Simulation summary

H_i defect in amorphous In-Hf oxide, cation ratio In:Hf = 5:1 was studied in r2SCAN meta-GGA (remark: a learned potential made the glass; not checked against measurements; the RPA puts such levels lower in energy), where its standard deviation over samples of the transition level (+1/-1, between each charge's most stable site, counting only the hydride at -1) equals 0.11 eV.

H_i in a-In-Ga-Mg-O (In:Ga:Mg = 1:1:1) was studied in r2SCAN meta-GGA (remark: a learned potential made the glass; not checked against measurements; the RPA puts such levels lower in energy), where its standard deviation over samples of the transition level (+1/-1, between each charge's most stable site, counting only the hydride at -1) equals 0.12 eV and its standard deviation over samples of the transition level (+1/-1, between each charge's most stable site) equals 0.20 eV.